DFT results

Ba6ThO8 [Fm-3m] by r2SCAN → bulk elastic modulus 72 GPa
orthorhombic ZrHf2N4 [#62], (201)-oriented surface by r2SCAN (remark: perhaps lowered by a distortion) → surface energy 1.80 J/m²
orthorhombic CuSc3N [#74] by r2SCAN → E_f -1.00 eV atom⁻¹
tetragonal VBa3O5 [#140] by r2SCAN+U → D_calc 5.74 g cm⁻³, ΔE vs. competing phases -7 meV atom⁻¹
tetragonal NiTa4B [#125] by r2SCAN → calculated bandgap 0.00 eV
LaP7 [P21/c], C on P's site by r2SCAN, against HSE06's band edges → E_C − E_D 1.19 eV, acceptor ionization energy ΔE_A from the valence band edge 0.66 eV, ionization energy of the deepest defect level, measured from the nearer band edge 0.66 eV, defect emission peak energy 0.56 eV, classical energy barrier to non-radiative capture at the defect 0.38 eV
hexagonal InIrTb [#189] by r2SCAN+rVV10 → D_calc 12.30 g cm⁻³, ΔE vs. competing phases -8 meV atom⁻¹, DOS at the Fermi level 0.61 per eV per atom
monoclinic CoLa4Si5O18 [#6] by HSE06 → calculated bandgap 2.70 eV
orthorhombic Pb2Mg6Si [#71] by r2SCAN → E_f -0.17 eV atom⁻¹
Pb16Zn4Ti3SnNb8O48 [Cm] by r2SCAN → magnetization M 0.00 Bohr magnetons per atom
hexagonal Ba3BO3As [#194], (10-12)-oriented surface by r2SCAN (remark: about 0.6 eV more on a face of like energy) → depth of the conduction band minimum below the vacuum level in semilocal DFT 0.29 eV, semilocal ionisation potential IP = E_vac − E_V 2.11 eV
orthorhombic GaYS3 [#40] by r2SCAN+rVV10 → cell volume per atom 25.3 A^3/atom